Computed values

## La1 Na1 S2 (space group #166)
DFT-PBEsol results
relative energy vs. the I41/amd polymorph: -3.27 meV/atom

## Co1 Fe1 (space group #65)
PET-OMat-S (machine-learned potential) results
relative energy vs. the I41/amd polymorph: -59.42 meV/atom